| crystal | space group | theory | remark | E_mix (ref. In₂Ga₃As₅ and In₂Al₃As₅, both C2) [meV per atom] |
|---|---|---|---|---|
| Ga₂AlIn₂As₅ | P1, #1 | PBE+D3(BJ) | doubtful: it includes the strain energy of another functional's geometry | 0.963 |